{"compound": "BaV2P2", "space_group": "I4/mmm", "method": "r2SCAN", "orbital-resolved DOS at E_F for Ba 5d (eV⁻¹ per Ba atom)": 0.093, "orbital-resolved DOS at E_F for V 3d (eV⁻¹ per V atom)": 0.16, "orbital-resolved DOS at E_F for P 3p (eV⁻¹ per P atom)": 0.023}
{"compound": "Ni5Al", "space_group": "P-62m", "method": "r2SCAN", "imaginary part of the dielectric constant due to interband transitions at 0.5 eV": 71, "imaginary part of the dielectric constant due to interband transitions at 0.75 eV": 48, "imaginary part of the dielectric constant due to interband transitions at 1 eV": 42, "imaginary part of the dielectric constant due to interband transitions at 1.25 eV": 32, "imaginary part of the dielectric constant due to interband transitions at 1.5 eV": 27, "imaginary part of the dielectric constant due to interband transitions at 2 eV": 19}
{"compound": "Rb2CeS2Cl2", "space_group": "I4/mmm", "method": "r2SCAN+rVV10", "nearest-neighbour bond length d(Ce–S) [Å]": 2.64, "nearest-neighbour bond length d(Ce–Cl) [Å]": 2.75, "nearest-neighbour bond length d(Rb–Cl) [Å]": 3.24}
{"compound": "NiV2F12", "space_group": "P-1", "method": "r2SCAN+U+rVV10", "elastic stiffness C24 [GPa]": 0.5, "elastic stiffness C25 [GPa]": 0.7, "elastic stiffness C26 [GPa]": 1.4, "elastic stiffness C34 [GPa]": -1.3, "elastic stiffness C35 [GPa]": -3.9, "elastic stiffness C36 [GPa]": 2.7}
{"compound": "Pd4Sn", "space_group": "Fdd2", "method": "r2SCAN", "N(E_F) [per eV per atom]": 0.45}
{"compound": "K2Cu2HfS4", "space_group": "C2/m", "method": "r2SCAN", "atomisation energy per atom including spin-orbit effects [eV/atom]": 4.31}
{"compound": "ErMn6Ge6", "space_group": "P6/mmm", "method": "r2SCAN", "formation enthalpy [eV/atom]": -0.3}
{"compound": "Mg2NiZn2", "space_group": "C2/c", "method": "r2SCAN", "nearest-neighbour bond length d(Ni–Zn) [Å]": 2.42, "nearest-neighbour bond length d(Mg–Zn) [Å]": 2.72}
{"compound": "Y6SbP2Te3", "space_group": "C2/m", "method": "r2SCAN+rVV10", "N(E_F) [per eV per atom]": 0.29}
{"compound": "CaNi2Sb", "space_group": "R-3m", "system": "121Sb Mössbauer spectrum", "method": "r2SCAN", "isomeric shift of Sb referred to InSb [mm/s]": 3.08, "quadrupole coupling eQV_zz at the Sb site [mm/s]": -5.71, "principal component of the electric field gradient at the antimony site [×10²¹ V/m²]": 13.0, "EFG asymmetry (Sb)": 0.00}
{"compound": "Sc4N2Te3", "space_group": "Pnma", "method": "r2SCAN", "principal component of the electric field gradient at the nitrogen site [×10²¹ V/m²]": -1.43, "EFG asymmetry (N)": 0.22, "magnitude of the N quadrupole coupling constant [MHz]": 0.705, "max. NQR freq. (N) [MHz]": 0.568}
{"compound": "Mg3Pt2Zn", "space_group": "Cmmm", "method": "r2SCAN", "average net Bader charge per Mg atom [e]": 1.61, "average net Bader charge per Pt atom [e]": -2.06, "average net Bader charge per Zn atom [e]": -0.70}